Task: estimate the HSE06 on r2SCAN geometries result for an O atom (bonded to 3 In at 2.06 to 2.12 Å) in InGaZnO4 (amorphous, quench rate = 270 K/ps) (melt-quench model no. 6, without defects) (remark: such values missed their lab check; a learned potential made the glass).
Answer: electric quadrupole coupling constant C_Q of the O-17 nucleus 4.37 MHz